Simulation summary

Crystal & Symmetry & Case & Functional & Result & measured \\
\hline
Ba2PbGe & C2, monoclinic & - & LDA & density of electronic states g(E) within roughly 0.4 eV on either side of the Fermi level 0.484 states/eV per atom & - \\
Ag4Al & I4/m, tetragonal & - & optPBE-vdW & density of electronic states g(E) within roughly 0.4 eV on either side of the Fermi level 0.283 states/eV per atom & - \\
L10 FeCo & P4/mmm & - & HSE06 & density of electronic states g(E) within roughly 0.4 eV on either side of the Fermi level 0.152 states/eV per atom; near-EF spin polarization 63.12 %; highest zone-center phonon frequency of the computed cell 302.0 cm⁻¹; largest local magnetic moment (spin contribution) 3.337 Bohr magnetons & FeCo (Pm-3m): ordered moment 2.9 μB (for Fe) \\
PdZnAs & F-43m & - & PBEsol & density of electronic states g(E) within roughly 0.4 eV on either side of the Fermi level 0.343 states/eV per atom; highest zone-center phonon frequency of the computed cell 202.0 cm⁻¹ & - \\
La3Y3Zn3Al2Ga & Imm2, orthorhombic & - & LDA & density of electronic states g(E) within roughly 0.4 eV on either side of the Fermi level 0.818 states/eV per atom & - \\
Fe3Ni5 & P2/m & - & LDA & density of electronic states g(E) within roughly 0.4 eV on either side of the Fermi level 1.158 states/eV per atom; near-EF spin polarization -39.42 %; largest local magnetic moment (spin contribution) 2.595 Bohr magnetons & - \\
Sc2HfInC & P4/mmm & - & rSCAN & density of electronic states g(E) within roughly 0.4 eV on either side of the Fermi level 0.395 states/eV per atom & - \\
YRu2P2 & Fmmm & - & r2SCAN-L & density of electronic states g(E) within roughly 0.4 eV on either side of the Fermi level 0.384 states/eV per atom & - \\
TiSn3Se8 & P2/m, monoclinic & +3.6% strain applied along the [100] axis & rVV10 & density of electronic states g(E) within roughly 0.4 eV on either side of the Fermi level 0.376 states/eV per atom; strain energy Es 7.747 meV/atom; σ (uniaxial, tension positive) 2.607 GPa & - \\
TaVIr2O8 & Immm, orthorhombic & (001)-plane biaxial strain: +0.5% & AM05 & density of electronic states g(E) within roughly 0.4 eV on either side of the Fermi level 0.419 states/eV per atom; near-EF spin polarization 30.84 %; largest local magnetic moment (spin contribution) 1.054 Bohr magnetons & - \\
Mg3LaAl8 & P3m1, trigonal & - & r2SCAN-L & density of electronic states g(E) within roughly 0.4 eV on either side of the Fermi level 0.418 states/eV per atom & - \\
SrBi5 & C2/m, monoclinic & - & HSE06 & density of electronic states g(E) within roughly 0.4 eV on either side of the Fermi level 0.435 states/eV per atom & - \\